With DFT-LDA, we obtain for a neutral Sc vacancy in rock-salt ScN in Fm-3m (32-atom cell) (remark: doubtful) a net magnetic moment of the simulation cell (spin only) of 1 μ_B.
With DFT (PBEsol), we obtain for ordered Hf0.5Ti0.5H in Pm a density of states N(E) averaged over approximately EF ± 0.4 eV of 0.578 states/eV per atom.
Calculations on the (11-20) surface of Ca4Sb2Se in P-6m2 (7.4 Å film) with HSE06 hybrid DFT yield a computed band gap Eg of 1.20 eV.
Calculations on a neutral V_W center in S3 W1 in P4/ncc (32-atom supercell) with DFT (PBE) yield a mean outward NN displacement Δr around the defect of -0.512 Å and a largest atomic shift in the host crystal of 2.733 Å.
Calculations on Sn3Ge in P-4m2 with DFT (PBEsol) yield a density of states N(E) averaged over approximately EF ± 0.4 eV of 0.100 states/eV per atom and a ΔH_mix from the Fd-3m end members Ge and Sn of 30.91 meV per atom.
Calculations on Sb substituting for Sn (next to 5 S and 1 Se) in a sheet of TiSn3S7Se (16.7% Sb) with DFT-LDA yield a work function φ of 6.14 eV.
Calculations on Ge1 Si2 in C2/m with DFT (PBE) yield a volume per atom of 21.5 Å3/atom.
With DFT (PBEsol), we obtain for a neutral H_i center in Al1 In2 P2 Sb1 in I4mm (30-atom supercell) a density of states N(E) averaged over approximately EF ± 0.4 eV of 0.253 states/eV per atom.